{"formula": "RbLiZrS3", "sg": "P21/m", "xc": "r2SCAN meta-GGA", "n-type DOS effective mass [m₀]": 2.6, "CB effective density of states at 300 K [per cm³]": 1.1e+20, "energy separation between the two lowest conduction bands [eV]": 0.24, "effective mass of a hole (m*h) [m₀]": 1.2, "m*_DOS,h [m₀]": 4.4, "effective valence band density of states (300 K) [per cm³]": 2.3e+20}